First-principles data

According to HSE06, Si_{Ni}⁰ (4-fold site) in La2RuNi3Si4 in #115 (30-atom host supercell) has a density of states within about 0.4 eV of the Fermi level of 0.371 states/eV per atom.

At the PBEsol level, Zn_{Cu} (6-fold site) in ScCu5 in #191 (1/30 substitution) shows a density of states within about 0.4 eV of the Fermi level of 0.579 states/eV per atom.